First-principles data

At the vdW-DF2 level, acetone adsorbed on Ru(0001), with a quarter layer of O in hcp hollows (2×2) (molecularly adsorbed at 0.99 per nm²) shows a shortest O_ads–Ru_surf bond distance of 2.21 Å.